DFT results

We ran DFT-r2SCAN on an O vacancy near the interface of amorphous SiO2 on amorphous InGaZnO4 (model 2) (6.4 Å into the amorphous InGaZnO4 from interface 2) (remark: one site in one model; shallow levels aren't counted; includes a wider rearrangement of the stack; a lower structure may be missing) and found that its stable charge across the gap of amorphous InGaZnO4 is 2 e.

We ran DFT-HSE06 on H interstitial near the amorphous Al2O3/amorphous InGaZnO4 interface (2.2 Å from interface 2 in a-InGaZnO4, bonded to 1 O for q = +1 and to 1 In for q = -1) (remark: one site in one model; shallow levels aren't counted) and found that its stable charge across the gap of amorphous InGaZnO4 is 1 e.

When O-vacancy defect near the interface of an amorphous HfO2 film on amorphous InGaZnO4 (at a depth of 1.9 Å in amorphous HfO2 from interface 1) is calculated with HISS (remark: one site in one model; shallow levels aren't counted; includes a wider rearrangement of the stack; a lower structure may be missing), the stable charge across the gap of amorphous InGaZnO4 is 2 e.